Simulation summary

## amorphous In-Ga-Zn oxide (In:Ga:Zn = 1:3:6), Ga atom (bonded to 4 O at 1.81 to 1.87 Å), defect-free, quenched sample 6
r2SCAN results
remark: such values missed their lab check; a learned potential made the glass
quadrupole coupling C_Q of ⁷¹Ga: 24.3 MHz
field-gradient asymmetry η: 0.52

## monoclinic ZrO2 (P21/c), C on O's site next to Ge on Zr's site, charge +1, spin 1/2, on the O site with 4 Zr at a mean 2.21 Å, about C1 symmetry, nucleus: O with 3 Zr at 2.09 to 2.18 Å, 2.73 Å from the atom with the most spin
PBEsol on HSE06 geometries results
remark: this charge is never the stable one
isotropic ¹⁷O hyperfine coupling a: -9.30 MHz
axial ¹⁷O hyperfine coupling b (A∥ = a + 2b): -3.33 MHz
quadrupole coupling eQVzz/h of ¹⁷O: -1.18 MHz
net spin on the atom (in its Voronoi cell): 0.023 electrons

## GaN(0001) with an overlayer of Al₂O₃, N dangling bond (backed by three Ga) with O in place of the N (charge 0; 1.2 Å into the GaN from the interface at the N face (000-1) of GaN; nearest its centre are O at 0.0 Å, Ga at 1.9 Å and Ga at 1.9 Å) in a stack
PBEsol on HSE06 geometries results
remark: atoms' shifts narrowly missed their lab check; one small model of the interface; the glass has partly ordered
initial-state Ga 2p binding-energy shift caused by the defect (mean over 3 atoms 1.9 Å from the defect's centre): 0.07 eV
initial-state N 1s binding-energy shift caused by the defect (mean over 3 atoms 3.0 Å from the defect's centre): -0.02 eV
initial-state Ga 2p binding-energy shift caused by the defect (one atom 3.0 Å from the defect's centre): 0.00 eV
initial-state N 1s binding-energy shift caused by the defect (mean over 6 atoms 3.2 Å from the defect's centre): 0.08 eV
initial-state O 1s binding-energy shift caused by the defect (one atom 3.3 Å from the defect's centre): -0.12 eV
initial-state O 1s binding-energy shift caused by the defect (one atom 3.4 Å from the defect's centre): -0.13 eV

## HfZrO4 (Pc), W on Hf's site next to a vacancy of Zr, polar orthorhombic phase, Hf and Zr in alternate (001) planes, charge 0, atom: O with 1 O at 1.49 Å and 1 Hf at 2.11 Å, 1.7 Å from the defect
r2SCAN results
Bader charge of O (ground state): -0.62 e
change in the Bader charge of O (from the perfect crystal): 0.70 e